Calculated properties

1. tetragonal Ti5PtZn2 in I4/mmm, tetragonal: MACE-MPA-0 (machine-learned potential) frequency of the lowest Γ-point optical mode (negative values denote imaginary frequencies) 67.29 cm^-1
2. HC2N3 in Cmc21, (110) surface, 11.6 Å film: optB86b-vdW theoretical bandgap 3.07 eV
3. orthorhombic CaZr2TeO8 in Cmmm, orthorhombic, P at the O position (P_O) (next to 1 Ca, 1 Te and 1 Zr), 1 in 16: r²SCAN theoretical largest energy gap near the Fermi level 1.339 eV, theoretical energy of the lowest unoccupied state relative to the highest occupied state 1.339 eV
4. rhombohedral Mo2Cr3Fe in R-3m, rhombohedral, neutral C in an interstitial position (C_i), 24-atom cell: HSE density of states N(E) averaged over approximately E_F ± 0.4 eV 0.693 states/eV per atom